DFT results

a parallel bilayer of MoSe2 on WSe2 in AbA CaC stacking, sites lettered from the bottom, anions in capitals, strained to a common lattice by optB86b-vdW (remark: not checked against measurements) → valence-band maximum (VBM) vs. vacuum above the slab -5.244 eV, conduction-band minimum (CBM) measured from the upper-surface vacuum level -4.008 eV
two-atom system of uncharged O and Fe in free space, unrestricted formalism, lowest electronic state obtained by scalar-relativistic LDA (remark: unlike r2SCAN's) → 2M_S at R = 1.2 Å 0.00
cubic Cu (#225), substitutional Cl-Cl pair on Cu sites, 108-site supercell, pair separation 2.91 Å, lattice-site separation 2.53 Å, 2 common host neighbors by PBEsol on rescaled r2SCAN geometries (remark: the same calculation in r2SCAN missed its lab check on indium's pairs in Cu and Ag; the interaction reaches far, so further shells and periodic images may matter) → pair binding energy (positive when binding is favorable) 0.556 eV
the reaction Ta(CH2)(CH3)* → Ta(CH3)* + CH2* on Si-terminated TaSi2(10-12) by rev-vdW-DF2 (remark: this method puts whole depositions too far uphill; the surface itself rearranges) → reaction energy E_rxn, non-interacting separate adsorbates 0.03 eV
H-terminated Si(111) (one H per surface Si atom), etch step (*Si)3SiH + F(g) → (*Si)3Si• + HF(g) (F• taking H), 1.15 nm² slab model by HSE06-D3(BJ)//r2SCAN+rVV10 (remark: this method missed its lab check on barriers; a lower path may exist; no saddle was found; semilocal DFT tends to lower or remove radicals' barriers) → effective barrier (largest energy rise from an earlier to a later state along the pathway, including desorption) 0.17 eV
orthorhombic LuB2C (#55), r2SCAN-relaxed structure, c < a < b by hybrid DFT (HSE06) → ballistic conductance per unit area across the (001) plane 0.522 ×10¹⁵ S/m², ballistic conductance per unit area across the (100) plane 0.351 ×10¹⁵ S/m², ballistic conductance per unit area across the (010) plane 0.301 ×10¹⁵ S/m², ballistic conductance per unit area across the (110) plane 0.361 ×10¹⁵ S/m², ballistic conductance per unit area across the (101) plane 0.486 ×10¹⁵ S/m², ballistic conductance per unit area across the (011) plane 0.479 ×10¹⁵ S/m²
amorphous indium-zinc oxide (1:1 In:Zn), O atom (neighbours In at 2.09 Å (which has 4 O), In at 2.12 Å (5 O), In at 2.19 Å (6 O), Zn at 2.30 Å (5 O); 2.5 Å from the defect) at interstitial H (charge -1; as H on metal; nearest metals In at 2.0 Å, In at 2.0 Å, Zn at 2.8 Å, In at 2.9 Å and In at 3.8 Å) by DFT (r2SCAN) (remark: not checked against measurements; a learned potential made the glass; usually not the lowest form at this charge; without the cell's charged background, about 0.2 eV higher per unit of positive charge; with the core hole its sign may differ) → O 1s XPS binding energy shift (initial-state approximation) referenced to the mean of all O sites in the defect-free film -0.44 eV, O 1s BE shift (initial state only, same atom, defective minus pristine) -0.51 eV
reaction [YF2(H2O)6]⁺ ⇌ [YF2(OH)(H2O)4] + H2O + H⁺ in aqueous solution by r2SCAN-D4/SMD//B3LYP-D4 with no outer waters and a literature proton hydration energy (remark: the same calculation in ωB97M-V/SMD missed its lab check; the method's mean absolute error on like measurements is 4.0 log units) → pKa (25 °C) 11.6